DFT results

I4/mcm Hf2Si(001) deposited on Fm-3m CaO(100)
functional: r²SCAN+rVV10
remark: this method failed a lab check: work of separation
work per unit area to separate the interface into two free surfaces: 1.27 J/m²

Fm-3m CdF2(110)/F-43m GaP(110) interface
functional: r²SCAN+rVV10 with HSE06 band edges
valence band offset of the film with respect to the substrate: -4.17 eV
conduction band offset of the film with respect to the substrate: -1.16 eV

Fm-3m CaO(100)/Amm2 BaTiO3(010) interface
functional: r²SCAN+rVV10 with HSE06 band edges
valence band offset of the film with respect to the substrate: 1.32 eV
conduction band offset of the film with respect to the substrate: 3.11 eV

P-3m1 PtSe2(0001) on P63/mmc WS2(0001)
functional: r²SCAN+rVV10
d_min (film–substrate): 3.47 Å
interface dipole potential step ΔV: 0.00528 eV

P63mc ZnO(11-20)/I-42d AgGaTe2(101) interface
functional: r²SCAN+rVV10 with HSE06 band edges
valence band offset of the film with respect to the substrate: -2.23 eV
conduction band offset of the film with respect to the substrate: -0.770 eV

P63/mmc Co(10-10) deposited on Fm-3m SrO(100)
functional: r²SCAN+rVV10
remark: this method failed a lab check: work of separation
work per unit area to separate the interface into two free surfaces: 1.09 J/m²

TiAl(101) on top of ZrO2(210) (polar orthorhombic hafnia type)
functional: r²SCAN+rVV10
remark: this method failed a lab check: a work of adhesion's change between two substrates
reversible work per unit area to separate the interface into two free surfaces: 1.94 J/m²
metal–substrate work of adhesion Wa (not exceeding 2σ_metal): 1.94 J/m²
Young's contact angle: 93.0 deg

Fm-3m NaCl(100) deposited on F-43m BP(100), fit 2
functional: r²SCAN+rVV10
work per unit area to separate the interface into two free surfaces: 0.179 J/m²

In0.5625Al0.0625Ga0.375As/Al0.5In0.5As heterojunction (substrate: InP(001))
functional: HSE06 + SOC
conduction band offset of the second layer with respect to the first layer: 0.491 eV
valence band offset of the first layer with respect to the second layer: 0.247 eV
theoretical band gap of the first layer: 0.691 eV
theoretical band gap of the second layer: 1.43 eV

Al2BCuS7Si [P31]
functional: r²SCAN
theoretical density: 2.48 g/cc
ΔE vs. competing phases: 95 meV per atom
atomisation energy per atom: 4.34 eV/atom

CoAl(110) on top of Al-terminated 211 MAX-type Ti2AlC(0001)
functional: r²SCAN+rVV10
reversible work per unit area to separate the interface into two free surfaces: 3.52 J/m²
metal–substrate work of adhesion Wa (not exceeding 2σ_metal): 3.52 J/m²
Young's contact angle: 71.6 deg
equilibrium interfacial distance d0: 2.08 Å

Si0.1875Ge0.75Sn0.0625/Si heterojunction (substrate: Si(001))
functional: HSE06 + SOC
conduction band offset of the second layer with respect to the first layer: -0.258 eV
valence band offset of the first layer with respect to the second layer: 0.980 eV
theoretical band gap of the first layer: 0.401 eV
theoretical band gap of the second layer: 1.12 eV

Fm-3m NaCl(100) deposited on I41/a BaMoO4(001)
functional: r²SCAN+rVV10
work per unit area to separate the interface into two free surfaces: 0.597 J/m²
d_min (film–substrate): 2.30 Å
interface dipole potential step ΔV: -0.281 eV

C5KNiY2 [Pmn21]
functional: r²SCAN
relative mass increase Δm/m0 for the first Mg uptake step: 53.1 %

P63/mmc BN(0001)/I4/mmm Ba2ZrS4(101) interface
functional: r²SCAN+rVV10 with HSE06 band edges
valence band offset of the film with respect to the substrate: -1.27 eV
conduction band offset of the film with respect to the substrate: 2.88 eV

P21/m ZrTe3(001) deposited on F-43m GaAs(100), fit 2
functional: r²SCAN+rVV10
remark: this method failed a lab check: work of separation
work per unit area to separate the interface into two free surfaces: 0.419 J/m²